First-principles data

| Crystal | Space group | Theory | Remark | net magnetic moment μ [μB per atom] |
|---|---|---|---|---|
| orthorhombic PtBr2F2 | Cmmm | r2SCAN+rVV10 | - | 0.00 |
| orthorhombic TlAgTe | Pnma | GGA-PBEsol | - | 0.00 |
| orthorhombic ordered W0.5Mo0.5Se2 | Pmma | r²SCAN | - | 0.00 |
| tetragonal bismuth antimonide (BiSb) | I4mm | vdW-DF-cx | - | 0.00 |
| monoclinic cadmium hydroxybromide (Cd(OH)Br) | C2/m | r2SCAN+rVV10 | - | 0.00 |
| trigonal LiTb2CdPb2 | P3m1 | r²SCAN | 4f moments left out | 0.00 |
| hexagonal zirconium trifluoride (ZrF3) | P63/mcm | rev-vdW-DF2 | - | 0.00 |
| KCd4As3 | P4/mmm | r2SCAN+rVV10 | - | 0.00 |
| tetragonal LiMgIn2 | P4/mmm | r²SCAN | - | 0.00 |
| rhombohedral cesium lead trifluoride (CsPbF3) | R3m | r2SCAN+rVV10 | - | 0.00 |
| hexagonal LiCu4Be | P-6m2 | r²SCAN | - | 0.00 |
| orthorhombic Ga2SiO5 | Pnnm | r²SCAN | - | 0.00 |